| Formula | Space group | Case | Theory | Remark | Result |
|---|---|---|---|---|---|
| RbKTeF6 | P3 | neutral interstitial copper atom (Cu(i)), 27-atom supercell | r²SCAN | - | net spin magnetization integrated over the cell 1 Bohr magnetons; largest atomic spin magnetic moment 0.514 Bohr magnetons |
| Sc2NiZn3 | R-3m | neutral Sc-on-Ni antisite, 24-atom cell, from the pure elements | PET-OMat-S (machine-learned potential) | - | energy of formation 0.79 eV |
| Zr4HfTaMo2C8 | C2/m | - | r²SCAN | - | mass density 8.801 g/cm³; avg. NN distance rNN 2.260 Å; a-axis lattice constant 11.19 Å; unit cell dimension b 6.455 Å; cell length c 6.471 Å; β (conventional cell) 125.2 ° |
| Sc2Ga3AlN6 | Cmmm | (0 1 0) facet, 6.4 Å thick film | TM | - | electron affinity χ 3.61 eV |
| ScVO4 | Cmcm | Hf substituting for V, 1 in 6 | vdW-DF-C09 | doubtful: it includes the strain energy of another functional's geometry | energy of substitution 0.89 eV |
| BeOsSi | I4mm | - | PET-OMat-S+D3(BJ) (machine-learned potential) | - | lowest zone-center optical phonon frequency (negative if imaginary) 292.5 cm^-1 |
| InAl2P2Sb | P3m1 | (11-20) surface, 6.1 Å film | HSE06 | - | electron affinity χ 4.64 eV |
| Mg4Zn4TeSSe6 | Cm | - | PBEsol | - | formation enthalpy -0.90 eV per atom |
| YSbS3 | P21/m | - | r²SCAN | - | cell volume per atom 23.3 Å3/atom |
| rutile tin(IV) oxide | - | substitutional arsenic on the tin site (AsSn), 1 out of 8 | SevenNet-l3i5 (machine-learned potential) | - | energy of substitution 2.47 eV |
| SrAlSiH | P3m1 | (11-20) facet, 8.4 Å thick film | r2SCAN+D3(BJ) | - | computed smallest valence-to-conduction band gap at the same k-point 1.060 eV |
| Hf4Pd | I4/mmm | (1 1 0) facet, 9.0 Å thick film | PBEsol | - | workfunction 4.05 eV |
| HfV3In2C2 | P3m1 | substitutional titanium on the vanadium site (Ti(V)) (site 3 of 3), 1 out of 12 | mBEEF | - | density of states N(E) averaged over approximately EF ± 0.4 eV 0.590 states/eV per atom |
| hexagonal LaBr3 | P63/m | O substituting for Br, 8.33% O | HSE06 | - | net spin magnetization integrated over the cell 1 Bohr magnetons; largest atomic spin magnetic moment 0.486 Bohr magnetons |
| Ge7Si7C2 | P1 | N substituting for C (next to 4 Si), 1 in 4 | GFN1-xTB (tight binding) | - | computed electronic gap between occupied and empty levels 0.000 eV |
| Ag2HfS2Te | C2/m | - | PBEsol | - | mh* (harmonic average over directions) 0.304 mₑ |
| Hf2MoPd | Fm-3m | - | r2SCAN+D3(BJ)+SOC | - | cell volume per atom 17.6 Å3/atom |
| Sc8P3Te3S | R-3m | neutral sulfur interstitial (S(i)), 30-atom supercell | PBEsol | - | density of states N(E) averaged over approximately EF ± 0.4 eV 0.475 states/eV per atom |
| diindium pentatelluride(II) | C2/c | - | vdW-DF-cx | - | me* 0.15 mₑ |
| Ti5C3P2 | R-3m | neutral titanium vacancy defect (VTi) (site 1 of 3), 40-atom supercell | TASK | - | density of states N(E) averaged over approximately EF ± 0.4 eV 0.352 states/eV per atom |
| Mo7RuN8 | P3m1 | - | LDA | - | density of states N(E) averaged over approximately EF ± 0.4 eV 0.379 states/eV per atom |
| Ta4Ga2N | Pbam | - | HSE12s | - | density of states N(E) averaged over approximately EF ± 0.4 eV 0.304 states/eV per atom |
| Ti4AlSb | C2/m | (1 1 0) facet, 10.2 Å thick film | PBEsol | - | workfunction 3.07 eV |
| TaMo2C2 | P4/mbm | - | TM | - | formation enthalpy 0.11 eV per atom |